Calculated properties

amorphous multicomponent oxide with In, Ga and Zn cations in a mole ratio of 5:1:6, In atom (bonded to 5 O; 3.37 Å from the defect) at interstitial H (charge -1; as H on metal; nearest metals Zn at 1.7 Å, Zn at 1.8 Å, Zn at 2.9 Å, Zn at 2.9 Å and In at 3.1 Å) / LAK on r²SCAN geometries (remark: such values missed their lab check, which had only other elements; a learned potential made the glass; usually not the lowest form at this charge; the sign means little, as η is near 1) / ¹¹⁵In nuclear quadrupole coupling constant (C_Q) 188 MHz
orthorhombic Hf0.5Zr0.5O2 between TiN(111) electrodes with 5.6 more O per nm², Ti atom (bonded to 2 N at 2.11 Å, 3 O at 2.15 to 2.25 Å and 1 Ti at 2.89 Å; 2.0 Å from the defect's centre; in the electrode's outer plane that the polarization points towards) at an N vacancy (1.1 Å into the electrode from the electrode's outer plane that the polarization points towards) in a stack / PBEsol ΔSCF on r²SCAN geometries (remark: atoms' shifts narrowly missed their lab check; one small model of the interface; the oxide has a head-to-head domain wall) / Ti 2p3/2 XPS peak position in binding energy (E_F = 0, calibrated to one measured peak) 455.12 eV / Ti 2p BE shift vs. the mean BE inside the defect-free electrode -0.48 eV / initial-state term of the Ti 2p XPS chemical shift, measured from the mean peak position within the electrode of the model without the defect -0.29 eV / total minus initial-state Ti 2p core-level shift, both measured from the mean line inside the electrode in the defect-free model -0.19 eV
hydrogen-passivated Ge(100)-2×1 surface with a single H on every dimer atom, N atom (in C4H13N2Si; bonded to 2 C and Si; one of 2 alike) of the adsorbed product of the step Ge-H* + SiH(NMe2)3 → Ge-SiH(NMe2)2* + HNMe2, 0.78 nm⁻² coverage / PBEsol ΔSCF on r²SCAN+rVV10 geometries (remark: its lab check passed, but had no case like this; the product may have lower forms) / E_B(N 1s) (adsorbate-free surface E_vac = 0, calibrated to one experimental line) 402.99 eV
Zr–O cleavage reaction Zr(OSiH3)2(OH)–OSiH3 + H2O2 in water (zirconium silicate cluster model, O–O bond unbroken), plus 3 explicit H2O, etchant conc. 1 M, route beginning with attachment of the incoming group to the metal / ωB97M-V/SMD//B3LYP-D4 (remark: this method missed its lab check; includes the metal's uptake of water; the metal may hold too few waters; forms with a further bridge, which can be much lower, were left out) / Gibbs free energy of the reactant complex relative to the separated reactants at 25 °C -26.1 kJ/mol / activation free energy from the separated reactants to the first transition state (Zr–O bond formation) at 25 °C 4.1 kJ/mol / G(first intermediate) − G(separated reactants) at 25 °C (intermediate with the bond intact and a new non-water group on the metal) -18.7 kJ/mol / G_rel of the 2nd TS (2 H transfers, T = 25 °C, zero at isolated reactants) 6.2 kJ/mol / Gibbs energy of the 2nd intermediate with respect to the infinitely separated reactants at 25 °C (bond retained, new group other than water coordinated to the metal) -18.2 kJ/mol / Gibbs free energy of TS3 (2 H transfers) relative to the separated reactants at 25 °C -10.0 kJ/mol
Ge(SiH3)F2-SiH3 + HO2⁻ reaction in aqueous solution (Ge–Si bond oxidation, SiGe cluster model), microsolvated by 3 additional H2O, c(etchant) = 1 mol/L, oxidation in multiple steps / ωB97M-V/SMD//B3LYP-D4 (remark: this method missed its lab check; the change with temperature is unreliable; rough, as its top isn't a saddle; ωB97M-V's barriers for Ge and SiGe are far above those from measured etch rates) / Gibbs free energy barrier at 80 °C (largest rise from the reactants or any preceding minimum, including off-path minima) 53.3 kJ/mol / per-bond log10 TST rate (rate in s⁻¹) for 1 M etchant at T = 80 °C 5.0
cubic ZnS, Ag-H pair (Ag(Zn)–H(i)), most stable geometry for each charge state / DD-r²SCAN (remark: not checked against measurements) / lowest eigenvalue of the elastic dipole tensor in charge state +1, with the Fermi level at the VBM (positive for lattice expansion) 4.6 eV / intermediate principal value of the elastic dipole tensor (positive = expansive) for charge state +1, Fermi level at the VBM 10.3 eV / highest elastic dipole principal value for the defect with charge +1, Fermi level at the top of the valence band (expansion positive) 11.2 eV
a free-standing (110) film of 4 cation layers cut from α-PbO2-type (Pbcn) TiO2, indexed on a 4.5 × 5.5 × 4.9 Å cell, with 3 H2O taken up on each face per 35 Å² cell / r²SCAN+rVV10 (remark: not checked against measurements) / surface excess stress parallel to the cell edge of length 4.88 Å (positive values indicate tension) -0.34 N/m / diagonal component of the surface stress tensor perpendicular to the 4.88 Å lattice vector (tension taken as positive) -0.04 N/m / surface shear stress magnitude along the 4.88 Å cell vector 0.07 N/m
RhAl (Pm-3m), He trapped at a vacancy of Rh, He adjacent to 8 Al and 6 Rh / PBEsol on rescaled r²SCAN geometries (remark: not checked against measurements) / ZPE-uncorrected E_bind(He_i–vacancy) with attraction taken as positive 3.96 eV / trapping energy of interstitial helium at the vacancy (positive if trapping is favourable, including r2SCAN zero-point energy) 3.98 eV
VN (P-6m2), Na in an interstitial position (Na(i)) / r2SCAN (remark: a structure wasn't relaxed in its final electronic state) / Bader charge on Na 0.77 e / local magnetic moment on Na 0.04 Bohr magnetons / V_rel 14.5 Å³ / closest Na-V contact 1.95 angstrom / closest Na-N contact 2.11 angstrom
rutile SnO2 (P42/mnm), Zn on Sn's site next to interstitial H, charge 0, spin 1/2, about C1 symmetry, nucleus: H with 1 O at 0.98 Å, part of the defect, 2.97 Å from the atom with the most spin / HSE06 / ¹H isotropic hyperfine coupling constant 0.03 MHz / ¹H dipolar hyperfine coupling T (A∥ = a_iso + 2T) 2.59 MHz / net unpaired spin inside the atomic Voronoi polyhedron -0.001 electrons
Ge4Se3S (P-1), Au in an interstitial position (Au(i)), alloy with ordered site occupancies / HSE06 + a hydrogenic model with r²SCAN's band mass (remark: a lower state may be missing; spin-orbit coupling matters here, and is left out; less sure for a partly filled d or f shell; this method missed its lab check) / (+/0) thermodynamic transition level above the valence band edge 1.45 eV / (+/0) thermodynamic transition level below the conduction band edge 0.01 eV
*CH3CCHC(CH3)O → *CH3CCHCCH3 + *O on NiAl(100) (Al-terminated) / rev-vdW-DF2 (remark: a lower path, on which other bonds change too, may exist) / d(C–O) at the transition state for the bond being cleaved 2.01 angstrom / magnitude of the imaginary frequency at the transition state in the rigid-slab approximation 277 cm^-1 / net charge on the adsorbate at the saddle point (Bader partitioning) -2.55 e / zero-point vibrational energy correction to the forward reaction barrier -0.06 eV
α-cristobalite SiO2(101) with 4.9 single silanols per nm², reaction O-Ta(NMe2)4* + H2O + H2O → O-Ta(NMe2)3(OH)* + HNMe2 + H2O (co-reactant's ligand exchange; following O-H* + Ta(NMe2)5 → O-Ta(NMe2)4* + HNMe2; the grafted Ta is bonded to one O of the surface), 1.63 nm² cell / r²SCAN+rVV10 (remark: not checked against measurements) / co-adsorption energy, both molecules, before reaction (negative = bound) -1.26 eV / energy of reaction ΔE_r (reactants and products both separated) -0.42 eV / energy of the separated products relative to the separated reactants for the best site identified -0.66 eV / ΔE (separated reactants → adsorbed products, before desorption) -1.88 eV / E_des (both gaseous products) 1.46 eV
elementary step Al(CH3)2ClI* → Al(CH3)2I* + Cl* on D0₂₃-type ZrAl3(110) with Al termination / harmonic transition-state theory on rev-vdW-DF2 (remark: this method missed its lab check on barriers) / log10 of the forward rate constant in s⁻¹ at 200 °C 6.9 / log10 of the forward rate constant in s⁻¹ at 300 °C 7.9 / log10 of the forward rate constant in s⁻¹ at 400 °C 8.7 / log10 of the backward rate constant in site⁻¹ s⁻¹ at 300 °C and unit coverages 5.7
clean Mo(110), surface Mo atom (bonded to 10 Mo, and to N of the adsorbate; 0.1 Å above the adsorbate-free surface's top heavy atom) beside intact adsorbed (3-aminopropyl)triethoxysilane, 0.65 nm⁻² coverage / r²SCAN+rVV10 / length of the shortest molybdenum–molybdenum bond 2.72 angstrom / longest Mo–Mo bond 3.16 angstrom / interatomic distance of the Mo-N bond (substrate to adsorbate) 2.30 angstrom
amorphous multicomponent oxide with In, Ga and Zn cations in a mole ratio of 1:3:2, O atom (bonded to 1 In, 1 Ga and 1 Zn; 3.20 Å from the defect) at an O vacancy holding one H (charge -1; as H on metal; the missing O was bonded to 2 Ga and 1 Zn; nearest metals Ga at 1.5 Å, Ga at 1.6 Å, Zn at 2.0 Å, Ga at 3.5 Å and Zn at 3.5 Å) / r2SCAN (remark: such values missed their lab check; a learned potential made the glass; metals trap two of the electrons, and in HSE06 such forms are almost never as stable as charge +1) / ¹⁷O quadrupole coupling C_Q (eQV_zz/h) 5.49 MHz / quadrupole asymmetry parameter η 0.35
SiH2CH3 adsorbed on the C6H6-precovered, Si-terminated C54-TiSi2(111) surface (1.7 C6H6/nm²), supercell area of 1.82 nm² / optB88-vdW//rev-vdW-DF2 (remark: the same calculation in rev-vdW-DF2 missed its lab check on clean surfaces; the clean surface's cell may differ in width) / adsorption energy penalty vs. the clean surface (positive = weaker binding) -0.06 eV
β-Si3N4(0001) functionalized with NH2 at 6.0/nm² and NH at 6.0/nm², band of the antisymmetric N-H stretch of weakly hydrogen-bonded NH2 bonded to Si (one mode per cell) at the reacting site before the step N-HfCl(NH2)2* + NH3 → N-Hf(NH2)3* + HCl (earlier: HfCl4 binds at N-H and loses Cl as HCl, then NH3 replaces the grafted group's Cl with NH2, releasing HCl (twice)), 1.5 nm² surface cell / r²SCAN+rVV10 (remark: such values missed their lab check in r2SCAN+rVV10) / vibrational frequency in the harmonic approximation 3591 cm^-1 / harmonic frequency with H replaced by D 2645 cm^-1
antipolar Pbca phase of HfO2 with Tb substituted on 18.8% of the cation sites and 4.69% of the O sites vacant for charge compensation, σ = 0, single SQS configuration, Hf26Tb6O61 / r²SCAN+rVV10 (remark: not checked against measurements; a more distorted form of the stress-free antipolar phase is lower) / smallest pseudocubic lattice constant 5.080 angstrom / middle pseudocubic lattice parameter 5.127 angstrom / longest edge of the pseudocubic cell 5.253 angstrom
amorphous In-Ga oxide (In:Ga = 1:5), O atom (bonded to 3 Ga; 3.31 Å from the defect) at an O vacancy (charge 0; the missing O was bonded to 1 In and 2 Ga; nearest metals Ga at 1.4 Å, In at 1.7 Å, Ga at 2.6 Å, Ga at 3.5 Å and Ga at 3.5 Å) / r2SCAN (remark: not checked against measurements; a learned potential made the glass; includes a lasting rearrangement of the glass; with the core hole its sign may differ) / initial-state O 1s core-level binding energy shift relative to the O average in the defect-free film 0.27 eV / O 1s binding energy shift without final-state effects, relative to the same atom in the absence of the defect 0.35 eV
GeTe (R3m), polar rhombohedral phase, uniaxial tensile stress along [10-11], lateral stresses relaxed / PBEsol / true stress in tension at 15% strain 3.25 GPa / true stress in tension at 17.5% strain 3.30 GPa / true stress in tension at 20% strain 3.32 GPa / true stress in tension at 22.5% strain 3.36 GPa / true stress in tension at 25% strain 3.36 GPa / true stress in tension at 27.5% strain 3.37 GPa
hydroxylated m-HfO2(001) at a bridging OH coverage of 7.6 nm⁻², C atom (in C9H21O3Ti; bonded to 3 H and C; one of 6 alike) of the adsorbed product of the step O-H* + Ti(OiPr)4 → O-Ti(OiPr)3* + iPrOH, 0.95 nm⁻² coverage / r²SCAN ΔSCF on r²SCAN+rVV10 geometries (remark: not checked against measurements; the product may have lower forms) / core-level C 1s binding-energy shift (relative to C bonded to 3 H and C in gaseous Ti(OiPr)4) -0.35 eV / initial-state part of the C 1s shift (relative to C bonded to 3 H and C in gaseous Ti(OiPr)4) 0.59 eV / final-state (screening) part of the C 1s shift (relative to C bonded to 3 H and C in gaseous Ti(OiPr)4) -0.94 eV
V_Ge near the SiO2/Ge(001) interface, 7.7 Å into Ge from interface 1, 4-fold Ge-coordinated site / HSE06 (remark: one site in one model) / total spin moment in charge state -1 1 Bohr magnetons / shortest Ge-Ge distance across the vacancy in charge state -1 3.22 angstrom / maximum on-site spin moment from Hirshfeld partitioning, on Ge, charge state -1 0.26 Bohr magnetons
CuAu-I ordered InGaAs2 (P-4m2), As on Ga's site, net spin 0 μB at charge +2 and 1 μB at charge +1 / DD-r²SCAN / (2+/+) thermodynamic transition level above the valence band edge 0.21 eV / (2+/+) thermodynamic transition level below the conduction band edge 0.44 eV